According to HISS, CdGaBiTe [Cm] has a calculated band gap of 0.00 eV.
According to LDA, Mg2NiSO3 [Amm2] has a calculated band gap of 0.38 eV.
According to HSE06+D3(BJ), InGeTe3 [P-31m] has a calculated band gap of 0.69 eV.
At the r2SCAN level, the (11-20) facet of Cr2ZnC [R-3m] (thickness t = 5.6 Å) shows a calculated band gap of 0.00 eV.
At the PBEsol+DMFT level, the (001) facet of Fe2Rh2Pt5 [Fmmm] (thickness t = 11.5 Å) shows a calculated band gap of 0.00 eV.
At the rVV10 level, CoCuCrS4 [P222] shows a calculated band gap of 0.00 eV.
At the HSE06 level, the (11-20) facet of Rb2NaIrCl6 [P-3m1] (thickness t = 14.0 Å) shows a calculated band gap of 3.41 eV.
At the r2SCAN level, MgYSc [P4/nmm] shows a calculated band gap of 0.00 eV.
According to r2SCAN-L, Ag3GaAl2 [Pmmn] has a calculated band gap of 0.00 eV.
According to r2SCAN, SrTaF7 [P21/m] has a calculated band gap of 6.30 eV.
According to vdW-DF2, NiNbP2 [P63/mmc] has a calculated band gap of 0.00 eV.
According to PBEsol, a (010)-cut slab of TiRh2 (about 12 Å thick, with hafnium in place of the outermost titanium) has a calculated band gap of 0.00 eV.
At the HSE06 level, the (11-20) facet of CaMgAu2 [R-3m] (thickness t = 4.7 Å) shows a calculated band gap of 0.00 eV.
According to HSEsol, the (100) surface of Ag4Cu3 [C2/m] (9.4 Å film) has a calculated band gap of 0.00 eV.
At the HSE06 level, a (110)-cut slab of Ca3Pd2Au (about 7 Å thick, with silver in place of the outermost gold) shows a calculated band gap of 0.00 eV.
At the HSE06 level, the (001) facet of Pt7Ag5 [C2/m] (thickness t = 6.9 Å) shows a calculated band gap of 0.00 eV.
According to BLYP, the (100) surface of ThCr2Si2-type SrCo2Si2 [I4/mmm] (3.9 Å film) has a calculated band gap of 0.00 eV.
According to r2SCAN, the (110) facet of SrZrO3 [C2/c] (thickness t = 11.1 Å) has a calculated band gap of 2.81 eV.
According to HSE06, the (11-20) surface of In2Ga2PSb3 [R-3m] (9.9 Å film) has a calculated band gap of 0.00 eV.
According to r2SCAN, ordered MgZr0.5Ti0.5 [P4mm] has a calculated band gap of 0.00 eV.
At the HSE06 level, Ni3Fe [R-3m] shows a calculated band gap of 0.00 eV.
According to r2SCAN+SOC, the (100) surface of SrAu2Al2 [I4/mmm] (4.3 Å film) has a calculated band gap of 0.00 eV.
At the HSE06 level, BaVNiAs2 [I-4m2] (remark: doubtful) shows a calculated band gap of 0.00 eV.
According to r2SCAN+SOC, the (100) facet of Sc3CAs [Cmcm] (thickness t = 7.1 Å) has a calculated band gap of 0.00 eV.